Relaxed structures from a DFT study of Hf at the Σ3 (110) twist grain boundary in bcc Mo

They can include metastable forms and reference structures, such as a clean host or a free molecule. Learned potentials proposed many of the starting structures, and made any amorphous part.

A slab (HfMo155), relaxed in r2SCAN with the first 24 atoms held:
156
Lattice="7.7178 5.4573 0 -7.7178 5.4573 0 0 0 39.62" pbc="T T F"
Mo 1.286 2.173 17.513
Mo -3.873 4.019 17.513
Mo 3.845 4.019 17.513
Mo -6.432 4.901 17.513
Mo 1.286 4.902 17.513
Mo -3.873 6.747 17.513
Mo 3.845 6.748 17.513
Mo 1.286 7.63 17.513
Mo -1.294 3.096 17.575
Mo -1.294 5.824 17.575
Mo 6.424 5.825 17.575
Mo -1.294 8.553 17.575
Mo 2.565 3.096 19.814
Mo -5.153 5.824 19.814
Mo 2.565 5.825 19.814
Mo 2.565 8.553 19.814
Mo -0.017 2.171 19.882
Mo -2.57 4.021 19.882
Mo 5.148 4.021 19.882
Mo -0.017 4.9 19.882
Mo -2.57 6.75 19.882
Mo 5.148 6.75 19.882
Mo -0.017 7.628 19.882
Mo -0.017 10.357 19.882
Mo -0.01 1.279 6.499
Mo -2.581 2.185 6.499
Mo 2.564 3.096 6.5
Mo -0.01 4.008 6.499
Mo -2.581 4.914 6.499
Mo 5.136 4.914 6.499
Mo -5.154 5.825 6.5
Mo 2.563 5.825 6.5
Mo -0.01 6.736 6.499
Mo -2.581 7.643 6.499
Mo 2.563 8.554 6.5
Mo -0.01 9.465 6.499
Mo 1.277 2.187 8.618
Mo -1.295 3.096 8.62
Mo -3.868 4.006 8.618
Mo 3.85 4.006 8.618
Mo -6.44 4.915 8.618
Mo 1.277 4.915 8.618
Mo -1.295 5.825 8.62
Mo 6.423 5.825 8.62
Mo -3.868 6.735 8.618
Mo 3.85 6.735 8.618
Mo 1.277 7.644 8.618
Mo -1.295 8.554 8.62
Mo -0.01 1.277 10.857
Mo -2.58 2.187 10.857
Mo 2.564 3.096 10.858
Mo -0.01 4.006 10.857
Mo -2.58 4.916 10.857
Mo 5.138 4.916 10.857
Mo -5.154 5.825 10.858
Mo 2.564 5.825 10.858
Mo -0.01 6.734 10.857
Mo -2.58 7.644 10.857
Mo 2.564 8.554 10.858
Mo -0.01 9.463 10.857
Mo 1.276 2.184 13.09
Mo -1.294 3.096 13.096
Mo -3.865 4.009 13.09
Mo 3.852 4.008 13.09
Mo -6.441 4.912 13.09
Mo 1.276 4.912 13.09
Mo -1.294 5.825 13.096
Mo 6.423 5.825 13.096
Mo -3.865 6.737 13.09
Mo 3.852 6.737 13.09
Mo 1.276 7.641 13.09
Mo -1.294 8.554 13.096
Mo -0.009 1.279 15.316
Mo -2.579 2.184 15.316
Mo 2.565 3.096 15.304
Mo -0.009 4.008 15.316
Mo -2.579 4.913 15.315
Mo 5.139 4.913 15.316
Mo -5.153 5.825 15.304
Mo 2.565 5.825 15.304
Mo -0.009 6.737 15.316
Mo -2.579 7.641 15.316
Mo 2.565 8.553 15.304
Mo -0.01 9.465 15.316
Mo 1.281 1.28 22.076
Mo -1.294 3.096 22.089
Mo 1.281 4.008 22.081
Mo -3.868 4.912 22.076
Mo 3.849 4.911 22.076
Mo -1.294 5.824 22.091
Mo 6.424 5.825 22.091
Mo 1.282 6.738 22.076
Mo -3.869 7.641 22.08
Mo 3.85 7.641 22.081
Mo -1.294 8.553 22.089
Mo 1.281 9.465 22.08
Mo -0.006 2.183 24.307
Mo 2.564 3.095 24.298
Mo -2.581 4.008 24.307
Mo 5.136 4.009 24.307
Mo -0.005 4.914 24.301
Mo -5.153 5.824 24.303
Mo 2.565 5.824 24.302
Mo -2.582 6.736 24.304
Mo 5.135 6.735 24.301
Mo -0.007 7.64 24.307
Mo 2.566 8.554 24.298
Mo -0.006 10.37 24.304
Mo 1.282 1.274 26.537
Mo -1.294 3.096 26.526
Mo 1.279 4.001 26.538
Mo -3.87 4.917 26.537
Mo 3.85 4.915 26.532
Mo -1.296 5.822 26.541
Mo 6.426 5.826 26.541
Mo 1.28 6.734 26.532
Mo -3.869 7.643 26.537
Mo 3.85 7.648 26.538
Mo -1.294 8.553 26.534
Mo 1.281 9.463 26.537
Mo -0.007 2.185 28.778
Mo 2.567 3.095 28.763
Mo -2.581 4.006 28.778
Mo 5.136 4.001 28.766
Mo -0.011 4.911 28.759
Mo -5.153 5.824 28.765
Mo 2.565 5.824 28.755
Mo -2.582 6.738 28.763
Mo 5.14 6.737 28.759
Mo -0.007 7.648 28.766
Mo 2.562 8.554 28.763
Mo -0.006 10.368 28.763
Mo 1.267 1.278 30.998
Mo -1.294 3.095 31.002
Mo 1.281 4.011 31.001
Mo -3.856 4.913 30.998
Mo 3.857 4.918 30.988
Mo -1.289 5.83 31.002
Mo 6.418 5.818 31.002
Mo 1.273 6.73 30.988
Mo -3.882 7.623 31.035
Mo 3.848 7.638 31.001
Mo -1.294 8.553 30.986
Mo 1.293 9.483 31.035
Mo -0.01 2.182 33.127
Mo 2.552 3.171 33.136
Mo -2.578 4.009 33.127
Mo 5.134 4.022 33.14
Mo -0.011 4.916 33.132
Mo 2.564 5.824 33.12
Mo 5.141 6.732 33.132
Mo -2.498 6.759 33.136
Mo -0.005 7.627 33.14
Mo 2.578 8.477 33.136
Mo -0.09 10.346 33.136
Hf -5.153 5.824 33.427

A slab (HfMo155), relaxed in r2SCAN with the first 24 atoms held:
156
Lattice="7.7178 5.4573 0 -7.7178 5.4573 0 0 0 39.62" pbc="T T F"
Mo 1.286 2.173 17.513
Mo -3.873 4.019 17.513
Mo 3.845 4.019 17.513
Mo -6.432 4.901 17.513
Mo 1.286 4.902 17.513
Mo -3.873 6.747 17.513
Mo 3.845 6.748 17.513
Mo 1.286 7.63 17.513
Mo -1.294 3.096 17.575
Mo -1.294 5.824 17.575
Mo 6.424 5.825 17.575
Mo -1.294 8.553 17.575
Mo 2.565 3.096 19.814
Mo -5.153 5.824 19.814
Mo 2.565 5.825 19.814
Mo 2.565 8.553 19.814
Mo -0.017 2.171 19.882
Mo -2.57 4.021 19.882
Mo 5.148 4.021 19.882
Mo -0.017 4.9 19.882
Mo -2.57 6.75 19.882
Mo 5.148 6.75 19.882
Mo -0.017 7.628 19.882
Mo -0.017 10.357 19.882
Mo -0.002 1.279 6.5
Mo -2.574 2.186 6.5
Mo 2.571 3.097 6.501
Mo -0.002 4.008 6.5
Mo -2.574 4.915 6.5
Mo 5.144 4.915 6.5
Mo -5.147 5.826 6.501
Mo 2.571 5.826 6.501
Mo -0.002 6.737 6.5
Mo -2.574 7.643 6.5
Mo 2.571 8.554 6.501
Mo -0.002 9.465 6.5
Mo 1.284 2.187 8.619
Mo -1.288 3.097 8.621
Mo -3.861 4.006 8.619
Mo 3.857 4.006 8.619
Mo -6.434 4.916 8.619
Mo 1.284 4.916 8.619
Mo -1.288 5.825 8.621
Mo 6.429 5.825 8.621
Mo -3.861 6.735 8.619
Mo 3.857 6.735 8.619
Mo 1.284 7.644 8.619
Mo -1.288 8.554 8.621
Mo -0.004 1.277 10.858
Mo -2.574 2.187 10.858
Mo 2.57 3.097 10.859
Mo -0.004 4.006 10.858
Mo -2.574 4.916 10.858
Mo 5.143 4.916 10.858
Mo -5.148 5.825 10.859
Mo 2.57 5.825 10.859
Mo -0.004 6.734 10.858
Mo -2.574 7.645 10.858
Mo 2.57 8.554 10.859
Mo -0.004 9.463 10.858
Mo 1.28 2.184 13.09
Mo -1.29 3.096 13.097
Mo -3.861 4.009 13.09
Mo 3.856 4.009 13.09
Mo -6.437 4.913 13.09
Mo 1.28 4.913 13.09
Mo -1.29 5.825 13.097
Mo 6.427 5.825 13.097
Mo -3.861 6.738 13.091
Mo 3.856 6.737 13.09
Mo 1.28 7.641 13.09
Mo -1.29 8.554 13.097
Mo -0.007 1.279 15.316
Mo -2.577 2.184 15.316
Mo 2.567 3.096 15.305
Mo -0.007 4.008 15.316
Mo -2.577 4.913 15.316
Mo 5.141 4.913 15.316
Mo -5.151 5.825 15.304
Mo 2.567 5.825 15.304
Mo -0.007 6.737 15.316
Mo -2.577 7.642 15.316
Mo 2.567 8.553 15.304
Mo -0.007 9.465 15.316
Mo 1.281 1.279 22.078
Mo -1.294 3.096 22.089
Mo 1.282 4.009 22.078
Mo -3.867 4.914 22.076
Mo 3.85 4.914 22.078
Mo -1.293 5.825 22.09
Mo 6.424 5.825 22.091
Mo 1.281 6.737 22.076
Mo -3.868 7.642 22.078
Mo 3.85 7.642 22.079
Mo -1.293 8.554 22.09
Mo 1.282 9.466 22.079
Mo -0.005 2.186 24.305
Mo 2.566 3.097 24.297
Mo -2.581 4.009 24.306
Mo 5.136 4.008 24.305
Mo -0.005 4.914 24.304
Mo -5.153 5.824 24.3
Mo 2.567 5.827 24.3
Mo -2.581 6.737 24.304
Mo 5.138 6.738 24.306
Mo -0.005 7.643 24.306
Mo 2.566 8.554 24.294
Mo -0.006 10.371 24.306
Mo 1.284 1.283 26.531
Mo -1.289 3.103 26.534
Mo 1.283 4.009 26.534
Mo -3.868 4.915 26.539
Mo 3.848 4.912 26.531
Mo -1.293 5.826 26.538
Mo 6.425 5.826 26.531
Mo 1.282 6.737 26.539
Mo -3.869 7.644 26.534
Mo 3.852 7.647 26.543
Mo -1.297 8.55 26.534
Mo 1.28 9.463 26.543
Mo 5.119 6.747 28.731
Mo 0.013 10.363 28.731
Mo 0.001 2.199 28.763
Mo 2.566 3.098 28.76
Mo -2.579 4.015 28.772
Mo 5.131 3.997 28.763
Mo -0.002 4.923 28.768
Mo -5.148 5.826 28.767
Mo 2.562 5.827 28.767
Mo -2.583 6.73 28.768
Mo -0.006 7.638 28.772
Mo 2.566 8.555 28.772
Mo 1.321 1.292 31.019
Mo -1.295 3.137 31.016
Mo 1.289 4.017 31.023
Mo -3.867 4.916 31.022
Mo 3.812 4.904 31.019
Mo -1.293 5.827 31.025
Hf 6.425 5.827 31.001
Mo 1.282 6.737 31.022
Mo -3.874 7.637 31.023
Mo 3.85 7.647 31.022
Mo -1.29 8.517 31.016
Mo 1.283 9.464 31.022
Mo -0.001 2.19 33.141
Mo -2.586 4.006 33.149
Mo 5.134 4.006 33.141
Mo 0.001 7.648 33.149
Mo 2.567 3.098 33.177
Mo 0.001 4.921 33.162
Mo -5.151 5.821 33.156
Mo 2.566 5.833 33.156
Mo -2.586 6.732 33.162
Mo 5.095 6.767 33.214
Mo 2.566 8.556 33.166
Mo 0.038 10.344 33.214
